Simulation summary

Q: What does BLYP give for a (10-10) film of La3RuIn (about 13 Å thick (on the ordered crystal's own axes), with Lu for the outermost La)?
A: The density of states within about 0.2 eV of the Fermi energy is 0.850 states/eV per atom.

Q: What does r²SCAN+SOC give for a (0001) slab of Zr-Cu compound ZrCu3 (space group P63/mmc) (8.4 Å thick film)?
A: The density of states within about 0.2 eV of the Fermi energy is 0.751 states/eV per atom.

Task: estimate the r²SCAN result for an ultrathin sheet of HfBiTe (hafnium bismuth telluride) (space group R-3m) (4 layers thick).
Answer: density of states within about 0.2 eV of the Fermi energy 0.414 states/eV per atom

Q: What does LDA give for the CuClI(100) surface (space group P-1) (8.1 Å thick film)?
A: The density of states within about 0.2 eV of the Fermi energy is 1.157 states/eV per atom.